Crystal; Space group; Method; Result
tetragonal MnAg2AsSe4; I-4, No. 82; r2SCAN+rVV10; "partial DOS of Ag 4d states at E_F per eV and Ag atom 0.028; partial DOS of Mn 3d states at E_F per eV and Mn atom 0.060; partial DOS of As 4s states at E_F per eV and As atom 0.063; partial DOS of As 4p states at E_F per eV and As atom 0.005; partial DOS of Se 4p states at E_F per eV and Se atom 0.099"
tetragonal Sc5Ge3; I4/mcm, No. 140; r2SCAN meta-GGA; "partial DOS of Sc 3d states at E_F per eV and Sc atom 0.95; partial DOS of Ge 4s states at E_F per eV and Ge atom 0.006; partial DOS of Ge 4p states at E_F per eV and Ge atom 0.10"
tetragonal PtPd3La2Ge4; P-4m2, No. 115; r2SCAN meta-GGA; "partial DOS of La 5d states at E_F per eV and La atom 0.77; partial DOS of La 4f states at E_F per eV and La atom 0.097; partial DOS of Pd 4d states at E_F per eV and Pd atom 0.29; partial DOS of Pt 5d states at E_F per eV and Pt atom 0.51; partial DOS of Ge 4s states at E_F per eV and Ge atom 0.057; partial DOS of Ge 4p states at E_F per eV and Ge atom 0.47"
ZrVCo; Amm2; r2SCAN meta-GGA; "partial DOS of Zr 4d states at E_F per eV and Zr atom 0.62; partial DOS of V 3d states at E_F per eV and V atom 0.84; partial DOS of Co 3d states at E_F per eV and Co atom 0.76"
Sc5NiAu4; P4/mmm; r2SCAN meta-GGA; "partial DOS of Sc 3d states at E_F per eV and Sc atom 0.69; partial DOS of Ni 3d states at E_F per eV and Ni atom 0.48; partial DOS of Au 5d states at E_F per eV and Au atom 0.088"
monoclinic GaIrLa2; P2_1/m, No. 11; r2SCAN meta-GGA; "partial DOS of La 5d states at E_F per eV and La atom 0.71; partial DOS of La 4f states at E_F per eV and La atom 0.10; partial DOS of Ir 5d states at E_F per eV and Ir atom 0.31; partial DOS of Ga 4s states at E_F per eV and Ga atom 0.062; partial DOS of Ga 4p states at E_F per eV and Ga atom 0.79"
hexagonal ZnHf4C2P; P-6m2, No. 187; r2SCAN meta-GGA; "partial DOS of Hf 5d states at E_F per eV and Hf atom 0.62; partial DOS of Zn 3d states at E_F per eV and Zn atom 0.023; partial DOS of C 2p states at E_F per eV and C atom 0.11; partial DOS of P 3p states at E_F per eV and P atom 0.22"
orthorhombic Al3Ca4Ge; Pmm2, No. 25; r2SCAN meta-GGA; "partial DOS of Ca 3d states at E_F per eV and Ca atom 0.42; partial DOS of Al 3p states at E_F per eV and Al atom 0.74; partial DOS of Ge 4s states at E_F per eV and Ge atom 0.013; partial DOS of Ge 4p states at E_F per eV and Ge atom 0.28"
tetragonal Ti2Y2Ge2C; I4/mmm, No. 139; r2SCAN meta-GGA; "partial DOS of Y 4d states at E_F per eV and Y atom 0.35; partial DOS of Ti 3d states at E_F per eV and Ti atom 0.76; partial DOS of Ge 4s states at E_F per eV and Ge atom 0.005; partial DOS of Ge 4p states at E_F per eV and Ge atom 0.068; partial DOS of C 2p states at E_F per eV and C atom 0.064"
orthorhombic SnRh2As; Pmn2_1, No. 31; r2SCAN meta-GGA; "partial DOS of Rh 4d states at E_F per eV and Rh atom 0.22; partial DOS of Sn 5s states at E_F per eV and Sn atom 0.020; partial DOS of Sn 5p states at E_F per eV and Sn atom 0.10; partial DOS of As 4s states at E_F per eV and As atom 0.026; partial DOS of As 4p states at E_F per eV and As atom 0.15"
SmRuGe; Pnma; r2SCAN meta-GGA; "partial DOS of Sm 5d states at E_F per eV and Sm atom 0.59; partial DOS of Ru 4d states at E_F per eV and Ru atom 0.80; partial DOS of Ge 4s states at E_F per eV and Ge atom 0.020; partial DOS of Ge 4p states at E_F per eV and Ge atom 0.45"
orthorhombic Nb5Ti; Cmmm, No. 65; r2SCAN meta-GGA; "partial DOS of Ti 3d states at E_F per eV and Ti atom 1.95; partial DOS of Nb 4d states at E_F per eV and Nb atom 1.28"
orthorhombic MnWP; Pnma, No. 62; r2SCAN meta-GGA; "partial DOS of W 5d states at E_F per eV and W atom 0.54; partial DOS of Mn 3d states at E_F per eV and Mn atom 0.57; partial DOS of P 3p states at E_F per eV and P atom 0.063"
tetragonal ZnAu2Mg3Sc2; P-4m2, No. 115; r2SCAN meta-GGA; "partial DOS of Sc 3d states at E_F per eV and Sc atom 1.14; partial DOS of Au 5d states at E_F per eV and Au atom 0.064; partial DOS of Zn 3d states at E_F per eV and Zn atom 0.013"
Ca8RhAg2; C2/m; r2SCAN meta-GGA; "partial DOS of Ca 3d states at E_F per eV and Ca atom 0.59; partial DOS of Rh 4d states at E_F per eV and Rh atom 0.14; partial DOS of Ag 4d states at E_F per eV and Ag atom 0.022"
monoclinic BiSc6P2S3; C2/m, No. 12; r2SCAN meta-GGA; "partial DOS of Sc 3d states at E_F per eV and Sc atom 0.64; partial DOS of Bi 6s states at E_F per eV and Bi atom 0.004; partial DOS of Bi 6p states at E_F per eV and Bi atom 0.16; partial DOS of P 3p states at E_F per eV and P atom 0.045; partial DOS of S 3p states at E_F per eV and S atom 0.057"
trigonal AlCrW; P3m1, No. 156; r2SCAN meta-GGA; "partial DOS of W 5d states at E_F per eV and W atom 0.070; partial DOS of Cr 3d states at E_F per eV and Cr atom 0.11; partial DOS of Al 3p states at E_F per eV and Al atom 0.058"
tetragonal AlMo2Sc; P4mm, No. 99; r2SCAN meta-GGA; "partial DOS of Sc 3d states at E_F per eV and Sc atom 0.27; partial DOS of Mo 4d states at E_F per eV and Mo atom 0.39; partial DOS of Al 3p states at E_F per eV and Al atom 0.13"
hexagonal CuTi4C3; P6_3/mmc, No. 194; r2SCAN meta-GGA; "partial DOS of Ti 3d states at E_F per eV and Ti atom 0.65; partial DOS of Cu 3d states at E_F per eV and Cu atom 0.15; partial DOS of C 2p states at E_F per eV and C atom 0.081"
orthorhombic SnCu5Ni6; Cmmm, No. 65; r2SCAN meta-GGA; "partial DOS of Ni 3d states at E_F per eV and Ni atom 0.83; partial DOS of Cu 3d states at E_F per eV and Cu atom 0.19; partial DOS of Sn 5s states at E_F per eV and Sn atom 0.080; partial DOS of Sn 5p states at E_F per eV and Sn atom 0.25"
cubic GaInV6; Pm-3, No. 200; r2SCAN meta-GGA; "partial DOS of V 3d states at E_F per eV and V atom 0.74; partial DOS of In 5s states at E_F per eV and In atom 0.012; partial DOS of In 5p states at E_F per eV and In atom 0.24; partial DOS of Ga 4s states at E_F per eV and Ga atom 0.013; partial DOS of Ga 4p states at E_F per eV and Ga atom 0.20"
Zr3Pd4Ge2Si2; Immm; r2SCAN meta-GGA; "partial DOS of Zr 4d states at E_F per eV and Zr atom 0.24; partial DOS of Pd 4d states at E_F per eV and Pd atom 0.11; partial DOS of Ge 4s states at E_F per eV and Ge atom 0.003; partial DOS of Ge 4p states at E_F per eV and Ge atom 0.042; partial DOS of Si 3p states at E_F per eV and Si atom 0.16"
Y2CuSe4; P21/m; r2SCAN meta-GGA; "partial DOS of Y 4d states at E_F per eV and Y atom 0.019; partial DOS of Cu 3d states at E_F per eV and Cu atom 0.053; partial DOS of Se 4p states at E_F per eV and Se atom 0.090"
trigonal Al5Mo; P321, No. 150; r2SCAN meta-GGA; "partial DOS of Mo 4d states at E_F per eV and Mo atom 0.51; partial DOS of Al 3p states at E_F per eV and Al atom 0.11"